[HSE06 hybrid DFT] LaTiNbO6 [C2]: a-axis lattice constant = 11.21 Å, cell length b = 8.841 Å, length of lattice vector c = 5.248 Å
[GGA-PBEsol] Zn3S2Se [Cmc2_1], indium-on-zinc substitution (In_Zn) (site 3 of 3), 8.33% In: a-axis lattice constant = 3.909 Å, cell length b = 20.19 Å, length of lattice vector c = 6.372 Å, mean distance between the dopant and its 4 nearest neighbours = 2.613 Å, ΔV/V (per-atom volumes) = 3.634 %
[r2SCAN meta-GGA] hexagonal ZrO [P-62m], Sb substituting for Zr (6-fold site), 11.1% Sb: a-axis lattice constant = 5.303 Å, length of lattice vector c = 3.309 Å, mean distance between the dopant and its 6 nearest neighbours = 2.544 Å, ΔV/V (per-atom volumes) = 4.380 %
[GGA-PBEsol] Fe3Ir8 [C2/m]: a-axis lattice constant = 8.401 Å, cell length b = 3.755 Å, length of lattice vector c = 9.607 Å, mass density = 19.36 g/cc, mean nearest-neighbour distance = 2.639 Å, lattice parameter β (conventional cell) = 105.2 °
[r2SCAN meta-GGA] Nb3Al2C [P4_132], cadmium-on-niobium substitution (Cd_Nb), 1 in 12: a-axis lattice constant = 7.117 Å, mean distance between the dopant and its 2 nearest neighbours = 2.356 Å, ΔV/V (per-atom volumes) = 0.916 %
[r2SCAN meta-GGA] Ag2CdGeS4 [I-42m], zinc-on-silver substitution (Zn_Ag), 1 in 8: a-axis lattice constant = 5.665 Å, length of lattice vector c = 11.45 Å, mean distance between the dopant and its 4 nearest neighbours = 2.365 Å, ΔV/V (per-atom volumes) = -0.231 %
[HSE06 hybrid DFT] GaAlBAs3 [Imm2]: a-axis lattice constant = 5.325 Å, cell length b = 16.55 Å, length of lattice vector c = 3.758 Å, mass density = 4.704 g/cc, mean nearest-neighbour distance = 2.298 Å, average distance from As to its 4 nearest neighbors = 2.338 Å
[r2SCAN meta-GGA] PdNi2Sn4 [C2/m]: a-axis lattice constant = 12.49 Å, cell length b = 4.125 Å, length of lattice vector c = 5.264 Å, mass density = 8.850 g/cc, mean nearest-neighbour distance = 2.664 Å, lattice parameter β (conventional cell) = 104.7 °
[r2SCAN meta-GGA] Zr2ZnSi [Amm2]: a-axis lattice constant = 3.775 Å, cell length b = 3.847 Å, length of lattice vector c = 10.13 Å
[r2SCAN meta-GGA] ScTi2PtN [I4/mcm]: a-axis lattice constant = 5.728 Å, length of lattice vector c = 8.800 Å, mass density = 8.046 g/cc, mean nearest-neighbour distance = 2.227 Å, shortest interatomic distance d_min = 2.087 Å
[GGA-PBEsol] WCo5 [P-62m]: a-axis lattice constant = 4.353 Å, length of lattice vector c = 3.988 Å
[HSE06 hybrid DFT] Sc8Al8SO23 [P1]: a-axis lattice constant = 7.219 Å, cell length b = 7.262 Å, length of lattice vector c = 7.348 Å